Simulation summary

clean Si(001)-2×1 with one Ga atom at the nearest top-layer site of the same type, not bonded to the site, reaction SiH3CH3(g) → SiH2CH3* + H* (dissociative adsorption) at the two atoms of one dimer (bare Si and bare Si), 2.36 nm² simulation cell
functional: transition-state theory on HSE06-D3(BJ)//r²SCAN+rVV10
remark: r2SCAN+rVV10 missed its lab check on barriers
log10 of the rate of crossing the barrier in s⁻¹ (from the gas at 1 Torr, per free site, 400 °C): 3.8
log10 of the rate of crossing the barrier in s⁻¹ (from the gas at 1 Torr, per free site, 600 °C): 3.4
log10 of the rate of crossing the barrier in s⁻¹ (from the gas at 1 Torr, per free site, 800 °C): 3.1
log10 of the rate of crossing the barrier in s⁻¹ (from the gas at 1 Torr, per free site, 1000 °C): 3.0
log10 of the rate constant of crossing the barrier in s⁻¹ (from the adsorbed state, 400 °C): 10.1
log10 of the rate constant of crossing the barrier in s⁻¹ (from the adsorbed state, 600 °C): 10.5

an O vacancy near the interface of amorphous HfO2 on amorphous In3GaZn2O8, 0.5 Å into the amorphous In3GaZn2O8 from interface 1
functional: TASK
remark: one site in one model; a metastable level in HSE06; the glass itself may hold the carrier; a lower structure may be missing; the same calculation in HSE06 missed its lab check
transition level above valence band of amorphous In3GaZn2O8 (+2/+1): 1.62 eV

Ti (P63/mmc), randomly placed Al atoms on Ti sites, 3.1 per 100 lattice sites, atoms at rest, averaged over directions
functional: r²SCAN + Kubo-Greenwood on PBEsol geometries
remark: not checked against measurements; the extrapolation to zero broadening is over 20% unsure
residual resistivity: 49.1 μΩ cm
residual resistivity per defect concentration: 16 μΩ cm per % of sites

bare W(110), HfCl4 adsorbed on a full inhibitor layer of pentanenitrile (bound by BuCN → C5H8N* + ½ H2; 2.7 per nm²), less one molecule per cell,, 1.48 nm² cell
functional: optB88-vdW//r²SCAN+rVV10
remark: not checked against measurements
molecular adsorption energy (negative if bound): -2.17 eV

gas-phase oxidative addition Ru(C2H5)Cp(CO) + NH3 → RuH(C2H5)(NH2)Cp(CO)
functional: ωB97X-D3(BJ)
Hirshfeld charge on the Ru in the product: 0.41 e

one additional Ru atom in an amorphous borosilicate network with four B atoms per 15 Si atoms, midgap Fermi level
functional: HSE06 on r²SCAN geometries
remark: not checked against measurements; the glass is a bond-switching model
most stable charge state: 1 e

HfF4(100) + 1 HfF4 unit, added Hf atom (originally bonded to 6 F) carrying 2 Br (the surface has 2 F fewer), in-plane supercell area: 1.52 nm2
functional: r²SCAN+rVV10
Bader charge of the Hf atom: 2.69 e
total Bader charge of the ligands: -1.12 e
outward displacement of the Hf atom: 0.21 Å
length of the Hf atom's shortest bond to the surface: 2.05 Å
number of the Hf atom's remaining bonds to the surface: 3

(111)-oriented silicon in which every top surface atom carries one H atom, etch step (*Si)GeCl3 → *SiCl + GeCl2(g) (GeCl2 leaving), lateral cell size: 1.15 nm²
functional: HSE06-D3(BJ)//r²SCAN+rVV10 with a CCSD(T) cluster correction
remark: r2SCAN+rVV10 missed its lab check on desorption
reaction energy (to the separated products): 0.83 eV
desorption energy of the gaseous product: 0.39 eV

180° domain wall on the (11-20) plane in wurtzite LiI, armchair inversion domain boundary
functional: PBEsol
remark: not checked against measurements
wall energy: 26.8 mJ/m²
barrier for the whole wall to move one step: 29.9 mJ/m²
change in polarization across the wall: 44.6 μC/cm²

clean (0001) facet of α-Al2O3, reaction Al(hfac)* + Hhfac(g) → Al(hfac)2* + H* (on O) at a top Al atom (originally bonded to 3 O), in-plane supercell area: 1.37 nm2
functional: r²SCAN+rVV10
remark: not checked against measurements; crowded by its periodic images
reaction energy of the ligand's uptake: -2.76 eV

amorphous HfO2 with 6.7 OH per nm², reaction Hf(NEtMe)4 → HfC12H32N4(H)* (in which the surface's O-H bond parts, with what it took from the surface in brackets; Hf(NEtMe)4 = tetrakis(ethylmethylamido)hafnium) at a full inhibitor layer of aniline (bound by aniline + OH* → C6H6N* + H2O; 4.2 per nm²), 1.19 nm² cell
functional: optB88-vdW//r²SCAN+rVV10
remark: not checked against measurements; a surface atom is drawn up, over an unknown barrier; an unconfirmed saddle; crowded by its periodic images; one patch of a glass that a learned potential made
activation barrier (from the adsorbed state): 1.95 eV

AlN(10-10) passivated with one NH2 group on every outermost Al and one H atom on every outermost N, band of the free N-H stretch of hydrogen-bonded NH2 bonded to Al (one mode per cell) at the reacting site after the step N-H* + HfCl4 → N-HfCl3* + HCl, slab model with a cell area of 0.9 nm²
functional: HSE06-D3(BJ)
remark: the product may have lower forms
mean length of the stretching bonds: 1.008 Å

the aqueous cleavage of the Si-N bond of Si(CH3)3-NHSiH3 (a cluster model of SiCN) by HF, 3 further explicit waters, etchant at 1 mol/L, associative path
functional: LC-ωPBE-D3(BJ)/SMD//B3LYP-D4
remark: this method missed its lab check; the change with temperature is unreliable; ωB97M-V's Si-N barriers are far below those from measured etch rates
log10 of the Eyring rate per bond in s⁻¹ (80 °C, 1 mol/L of etchant): 5.7

BH3 on clean anatase TiO2(101), molecularly adsorbed at 0.86 per nm²
functional: r²SCAN+rVV10
net Bader charge on the adsorbate: 0.19 e
vacuum level shift on adsorption: 0.39 eV

free-standing α-Ga2O3(11-20) thin film (corundum, R-3c, 6 cation layers), orientation given for a 5.0 × 5.0 × 13.4 Å bulk cell, each surface carrying 2 adsorbed HF per 39 Å²
functional: LDA on r²SCAN+rVV10 geometries
remark: not checked against measurements
surface energy (mean of both faces, relative to the crystal and free HF at 0 K): -0.10 J/m²
energy relative to the bulk β (C2/m) phase and free HF at 0 K: -26.7 meV per cation
energy of the crystal that it was cut from relative to the bulk β (C2/m) phase: -6.1 meV per cation
energy change from the bare film (per HF taken up, negative if favorable): -2.251 eV

ruthenium monosilicide (Pm-3m), (210) facet, outer planes as cut: Si/Ru/Si/Ru at depths of 0.0/0.7/1.3/2.0 Å
functional: optB88-vdW//rev-vdW-DF2
remark: not checked against measurements
surface energy (at mid-range chemical potentials): 2.12 J/m²

interstitial H in a-InGaZnO4 cooled at a rate of 270 K ps⁻¹, structure 3, 168 atoms per cell
functional: HISS
remark: a learned potential made the glass; not checked against measurements
transition level below conduction band (+1/-1, between each charge's most stable site, counting only the hydride at -1): -0.70 eV
transition level below conduction band (+1/-1, between each charge's most stable site): -0.51 eV

reaction of [In(H2O)6]³⁺ with C2H6O2 in water to yield [In(C2H6O2)(H2O)5]³⁺ and H2O, ligand, in any protonation state: ethylene glycol
functional: ωB97M-V/C-PCM//B3LYP-D4 with no outer waters
remark: the same calculation in ωB97M-V/SMD missed its lab check
log10 of the binding constant at 25 °C: -0.3

interstitial H in amorphous In-Ga-Zn oxide (In:Ga:Zn = 3:2:1), 174-atom sample no. 5
functional: HSE06 + transition-state theory with r²SCAN prefactors
remark: a learned potential made the glass; the activation energy is too high, to judge by measurements
log10 of the defect's diffusivity in cm²/s (charge +1, at 100 °C): -14.8
log10 of the defect's diffusivity in cm²/s (charge +1, at 200 °C): -12.0
log10 of the defect's diffusivity in cm²/s (charge +1, at 300 °C): -10.3
log10 of the defect's diffusivity in cm²/s (charge +1, at 400 °C): -9.2

the reaction TaI5(g) + 13/8 Si2H6(g) → TaSi2(s) + 5/4 SiI4(g) + 39/8 H2(g)
functional: ωB97M-V with measured sublimation enthalpies and rev-vdW-DF2's formation energy of the solid
remark: this method missed its lab check
reaction enthalpy at 298 K: -2.83 eV

atomic O adsorbed on bare Rh(111), coverage 1.01 per nm²
functional: r²SCAN+rVV10
shortest bond from adsorbate O to surface Rh: 1.97 Å

a Si dangling bond (backed by two N and one O) with P in place of the Si near the interface of Si4O5N2 on Si(001), 1.9 Å into the amorphous Si4O5N2 from interface 1
functional: r²SCAN
remark: one site in one model; shallow levels aren't counted
stable charge across the gap of Si: 0.00 e

isolated neutral Cd atom, lowest-energy spin-unrestricted solution found
functional: scalar-relativistic r²SCAN
net number of unpaired spins: 0.00
highest occupied orbital energy: -5.84 eV

SiC (P63mc), C vacancy at the C core of the basal 30° Shockley partial, 4H polytype, Burgers vector 1/3⟨1-100⟩, line along ⟨11-20⟩, glide plane (0001), core structure: glide set, with its core atoms paired along the line, one defect per 12.3 Å of line
functional: HSE06 on r²SCAN geometries
remark: the same calculation in r2SCAN missed its lab check in Si
binding energy to the dislocation (positive if they attract, Fermi level 0.46 eV above the valence band): 1.87 eV
binding energy to the dislocation (positive if they attract, Fermi level 2.39 eV above the valence band): 3.55 eV

W(110)/a-SiO2/W(110) (+1.8 O/nm²), W atom (bonded to 1 Si at 2.36 Å and 10 W at 2.66 to 3.26 Å; in the electrode's outer plane) in a stack
functional: LAK ΔSCF on r²SCAN geometries
remark: atoms' shifts narrowly missed their lab check; one small model of the interface; the stack has a lower, rebuilt form
core-level W 4f7/2 binding energy (from the Fermi level, calibrated to one measured line): 30.66 eV
core-level W 4f binding-energy shift (relative to the mean line inside the electrode): -0.51 eV

amorphous-phase GeO2, reaction Ge-O + H2 → Ge-H + H-O of one molecule with one Ge-O bond, site selected as typical, Ge–O distance 1.74 Å, first shell of 4 O for the attacked Ge and 2 Ge for the leaving O, Ge–O–Ge = 126°
functional: PBE0-D3(BJ) on r²SCAN+rVV10 geometries
remark: barely checked against measurements; a learned potential made the glass; probably about 0.2 eV too low, to judge by coupled cluster on molecules; reducing the cations instead may be far more favourable
transition-state energy (relative to the free gas and the empty glass): 2.17 eV
activation barrier (from the molecule's lowest state beside the bond): 2.27 eV

dissociative electron attachment to gas-phase CH3CF2CH3 yielding F⁻ and CH3CFCH3, parent molecule: 2,2-difluoropropane
functional: ωB97M-V//ωB97X-D3(BJ)
remark: not checked against measurements
thermochemical threshold energy at 0 K: 1.90 eV

excess nitrogen atom in a-WN, in one cell, at the most stable site, with nearby atoms W 2.00, W 2.09, W 2.17, W 2.23, W 2.33 Å away, without zero-point energy
functional: r²SCAN
remark: not checked against measurements; a cell of the glass isn't fully settled; a learned potential made the glass
solution energy at the most stable site (per atom, from N2 gas): -0.64 eV

LiF(100), reaction Li* + F* + H(Me2amd)(g) → Li vacancy + Li(Me2amd)(g) + HF(g) (Me2amd = N,N'-dimethylacetamidinate) at a top Li atom (originally bonded to 5 F), in-plane supercell area: 1.18 nm2
functional: r²SCAN+rVV10
remark: this method missed its lab check on which materials etch
overall reaction energy per atom removed: 4.60 eV

dissociative electron attachment to gas-phase Ni(PF3)2 forming PF3⁻ and Ni(PF3)
functional: PBE0-D3(BJ)//ωB97X-D3(BJ)
remark: not checked against measurements
thermochemical threshold energy at 0 K: 1.89 eV

ZrO2:Mg (Pca2₁, 3.12% cation-site substitution, 1.56% of O sites vacant for charge balance), (111) film, in-plane biaxial strain -3%, a single quasi-random Zr31MgO63 configuration, best (lowest) unconstrained path found for reversing P in 32 f.u.
functional: LDA
remark: not checked against measurements; the path passes a structure below both polar states
switching barrier: 19.8 meV per formula unit

amorphous-phase CaMgSi2O6, reaction Si-O + H2O → Si-OH + H-O of one molecule with one Si-O bond, at a representative 1.68 Å Si–O bond, with the attacked Si coordinated by 4 O, and the leaving O by 2 Si and 1 Ca at 89° and 124° to that bond
functional: r²SCAN on r²SCAN+rVV10 geometries
remark: the same calculation in r2SCAN+rVV10 missed its lab check on reaction energies; a learned potential made the glass; other bonds change too; the search is unsure in glasses with a metal; includes a lasting rearrangement of the glass
reaction energy (from the free gas and the empty glass, negative if favourable): 0.59 eV